First-principles data

The removal of one surface atom as GeCl4(g) on partially Cl-substituted Ge(100)-(2×1):H (one H per dimer atom, 4.7 H nm⁻² exchanged for Cl) (1.28 nm² cell) was studied in HSE06//r2SCAN+rVV10 (remark: not checked against measurements; an upper bound), where its removal energy (at the easiest site found, with any ligands taken from the surface) equals 4.21 eV.
The removal of one surface atom as TiF4(g) on SrTiO3(001) (tetragonal, SrO-terminated), starting from the bare surface, with 5.0 O per square nanometre exchanged for 2 F apiece (1.21 nm² cell) was studied in HSE06//r2SCAN+rVV10 (remark: not checked against measurements; a rebuilt layer, which a real surface needn't reach; an upper bound), where its removal energy (at the easiest site found, with any ligands taken from the surface) equals 6.50 eV.